With harmonic transition-state theory on rev-vdW-DF2, we obtain for the dissociation of adsorbed BCl into adsorbed B and Cl on W(110) (remark: this method missed its lab check on barriers) a log10 of the forward rate constant in s⁻¹ (200 °C) of 6.5, a log10 of the forward rate constant in s⁻¹ (300 °C) of 7.4, a log10 of the forward rate constant in s⁻¹ (400 °C) of 8.1 and a log10 of the backward rate constant in s⁻¹ (300 °C, per site at unit coverages) of 3.4.
Calculations on the reaction [C2H5O]* + MoOCl4 → Cl* + [C2H5O]MoOCl3 at a full inhibitor layer of ethanol (bound by EtOH → C2H5O* + ½ H2; 6.7 per nm²) on clean (100) surface of TiN (supercell area 1.78 nm², p_gas = 10 Pa) with transition-state theory on r2SCAN+rVV10 (remark: not checked against measurements; each molecule is taken to wait as the bound ion; from a constrained structure, not a true saddle; the adsorbed precursor is ionized, so this holds only at about one per cell; with estimated vibrations) yield a log10 of the net rate per site in s⁻¹, ignoring competing reactions (250 °C) of -7.3, a log10 of the net rate per site in s⁻¹, ignoring competing reactions (400 °C) of -3.7 and a log10 of the net rate per site in s⁻¹, ignoring competing reactions (550 °C) of -3.1.
Calculations on Al on Zr's site in HfZrO4 (space group Pc) (polar orthorhombic phase, Hf and Zr in alternate (001) planes, charge -1, atom: O with 1 Zr at 2.02 Å and 2 Hf at 2.02 to 2.12 Å, 2.8 Å from the defect) with r2SCAN yield a Bader charge of O (ground state) of -1.27 e and a change in the Bader charge of O (from the perfect crystal) of 0.07 e.
With r2SCAN, we obtain for an O atom (bonded to 2 Ga and 1 Zn; 3.69 Å from the defect) at interstitial H (charge +1; as a hydroxyl; nearest metals Ga at 2.3 Å, Zn at 2.3 Å, Ga at 2.4 Å, Ga at 2.6 Å and Zn at 2.8 Å) in amorphous gallium zinc oxide with an atomic Ga:Zn ratio of 1:1 (remark: such values missed their lab check; a learned potential made the glass) a quadrupole coupling C_Q of ¹⁷O of 5.24 MHz and a field-gradient asymmetry η of 0.40.